| compound | space group | case | functional | result | expt. |
|---|---|---|---|---|---|
| SrTiTe3 | P63/mmc | - | r2SCAN meta-GGA | electronic density of states near the Fermi level (within about 0.4 eV) 0.413 states/eV per atom | - |
| diamond (C) | - | (111)-oriented surface, 8.2 Å layer with hydrogen surface passivation | HSE06 hybrid DFT | computed VBM–CBM gap 3.54 eV | bulk C (diamond, Fd-3m): band gap 5.6 eV (0 K) |
| Mg4CdO5 | R-3m, #166 | - | SevenNet-l3i5 (machine-learned potential) | mean atomic volume 10.4 A^3/atom | - |
| TaWS3Se | C2/m, #12 | - | r²SCAN+rVV10 | ΔHf -1.01 eV/atom | - |